Ru(0001), with a quarter layer of O in hcp hollows (2×2), Si atom (in C3H7ClSi; bonded to C and Cl, and to O and Ru of the surface) of reacted Si(nPr)Cl3 (split into C3H7ClSi (on O and Ru) and 2 × Cl (on Ru)), coverage 0.99 per nm² by r²SCAN ΔSCF on r²SCAN+rVV10 geometries (remark: not checked against measurements; other products may be lower) → core-level Si 2p3/2 binding-energy shift (relative to Si bonded to C and 3 Cl in gaseous Si(nPr)Cl3, after adding the adsorbate-free surface's work function) -3.47 eV, initial-state part of the Si 2p3/2 shift (relative to Si bonded to C and 3 Cl in gaseous Si(nPr)Cl3, after adding the adsorbate-free surface's work function) -0.88 eV, final-state (screening) part of the Si 2p3/2 shift (relative to Si bonded to C and 3 Cl in gaseous Si(nPr)Cl3, after adding the adsorbate-free surface's work function) -2.59 eV
bare Cu(111), Si atom (in SiH3; bonded to 3 H, and to 3 Cu of the surface) of the adsorbed product of the step SiH4 → SiH3* + H*, coverage 1.14 per nm² by RPBE ΔSCF on r²SCAN+rVV10 geometries (remark: not checked against measurements; the product may have lower forms) → E_B(Si 2p3/2) + Φ(adsorbate-free surface) − E_B(Si 2p3/2 of Si bonded to 4 H in gas-phase SiH₄) -2.84 eV
a-HfO₂ (6.7 OH/nm²), Si atom (bonded to 4 F, and to 2 O of the surface) of intact adsorbed SiF4, adsorbate coverage of 0.84 per nm² by PBEsol ΔSCF on r²SCAN+rVV10 geometries (remark: not checked against measurements; one small patch, and a learned potential made the glass) → Si 2p3/2 chemical shift referenced to the silicon atom bonded to 4 F in the free SiF₄ molecule -3.94 eV
a-SiO₂ (4.1 OH/nm²), Si atom (in ClSi; bonded to Cl, and to 3 O of the surface) of the adsorbed product of the step O-H* + (O)2SiCl2* → (O)3SiCl* + HCl (earlier: SiCl4 binds at O-H and loses Cl as HCl, then the grafted group loses Cl as HCl to another O-H), adsorbate coverage of 0.69 per nm² by r²SCAN ΔSCF on r²SCAN+rVV10 geometries (remark: not checked against measurements; one small patch, and a learned potential made the glass; the surface is metastable, as it has a lower form; the product may have lower forms) → Si 2p3/2 chemical shift referenced to the silicon atom bonded to 4 Cl in the free SiCl₄ molecule -1.01 eV, Si 2p3/2 initial-state shift vs. Si bound to 4 Cl in SiCl₄(g) -0.77 eV, final-state component ΔE_final of the Si 2p3/2 shift from Si bonded to 4 Cl in SiCl₄ gas -0.24 eV